Computed values

Crystal  Symmetry  Case  Theory  Remark  Result
4H-silicon carbide  -  complex of interstitial hydrogen and nitrogen replacing carbon, C_k site, net magnetic moment 0 μB when the charge is +2 and 1 μB when it is +1  DD-r2SCAN  a lower electronic state was found; it has rearranged away from the named sites; one charge is never the lowest (negative U); the pair isn't bound at some charges; from an extrapolated curve; such values missed their lab check  relaxation energy (charge +1, from the geometry of charge +2) 1.63 eV
amorphous In2O3  -  O atom (bonded to 4 In; 3.02 Å from the defect) at an O vacancy holding one H (charge +1; as H on metal; the missing O was bonded to 3 In; nearest metals In at 1.6 Å, In at 2.2 Å, In at 2.4 Å, In at 3.1 Å and In at 3.8 Å)  r2SCAN  not checked against measurements; a learned potential made the glass; includes a lasting rearrangement of the glass; without the cell's charged background, about 0.2 eV higher per unit of positive charge; with the core hole its sign may differ  initial-state O 1s binding-energy shift (relative to its element's mean in the defect-free film) 0.28 eV; initial-state O 1s binding-energy shift (relative to the same atom without the defect) 0.40 eV
SiH4 adsorbed on the hydroxylated anatase TiO2 (001) surface (4.7 terminal OH nm⁻²)  -  molecular adsorption, coverage 0.78 nm⁻²  r2SCAN+rVV10  the real surface's reconstruction is left out  net Bader charge on the adsorbate 0.02 e; vacuum level shift on adsorption -0.02 eV
one Pd atom on free-standing monolayer InSe with one Se vacancy in the upper face  -  -  rev-vdW-DF2 on r2SCAN+rVV10 geometries  not checked against measurements; a trap on the path costs more to leave; from below, a trap on the path costs more to leave  barrier to pass through the sheet from where it lands (from above) 1.38 eV; barrier to pass through the sheet from where it lands (from below) 0.14 eV
β-phase Si3N4 (0001) surface functionalized with OH at 6.0 groups/nm² and NH at 6.0 groups/nm²  -  etch step (*N)2(*NH)SiF + HF(g) → (*N)(*NH)SiF2 + *NH (HF breaking the Si-N back bond (to *N)), periodic slab with a lateral area of 1.50 nm²  transition-state theory on RPBE//r2SCAN+rVV10  r2SCAN+rVV10 missed its lab check on barriers; the saddle may be that of another motion; the surface is metastable, as it has a lower form  log10 of the rate of crossing the barrier in s⁻¹ (from the gas at 1 Torr, per free site, 25 °C) -18.7; log10 of the rate of crossing the barrier in s⁻¹ (from the gas at 1 Torr, per free site, 250 °C) -9.9; log10 of the rate of crossing the barrier in s⁻¹ (from the gas at 1 Torr, per free site, 600 °C) -5.2; log10 of the rate constant of crossing the barrier in s⁻¹ (from the adsorbed state, 25 °C) -11.7
gas-phase reaction Li(OiPr) → LiH + Me2CO  -  -  transition-state theory on PBE0-D3(BJ)//ωB97M-V  not checked against measurements; the saddle lies below the separated products  log10 of the high-pressure rate constant in s⁻¹ (200 °C) -4.0; log10 of the high-pressure rate constant in s⁻¹ (300 °C) -0.3; log10 of the high-pressure rate constant in s⁻¹ (400 °C) 2.4
Ge  Fd-3m  under a constant hydrostatic pressure of 4 GPa, in tension along [100], other stresses relaxed, stress and strain counted from the hydrostatic state  r2SCAN  -  distance between the Ge-Ge neighbours that the load stretches most (at 12.5% tensile strain) 2.481 Å; distance between the Ge-Ge neighbours that the load stretches most (at 15% tensile strain) 2.498 Å; distance between the Ge-Ge neighbours that the load stretches most (at 17.5% tensile strain) 2.514 Å; distance between the Ge-Ge neighbours that the load stretches most (at 20% tensile strain) 2.529 Å; distance between the Ge-Ge neighbours that the load stretches most (at 22.5% tensile strain) 2.546 Å; distance between the Ge-Ge neighbours that the load stretches most (at 25% tensile strain) 2.560 Å
bare α-quartz SiO2(0001), closed by siloxane bridges  -  recoil ejection of O from the surface, kick 50° from the outward normal at a random open azimuth to the O atom, which has 2 O-Si bonds to the surface and is outermost, 1.44 nm² cell at 0 K  r2SCAN molecular dynamics  not checked against measurements  outward kinetic energy left to the O once it has escaped (estimated after a recoil of 12.07 eV) 0.36 eV; outward kinetic energy left to the O once it has escaped (estimated after a recoil of 20.12 eV) 4.66 eV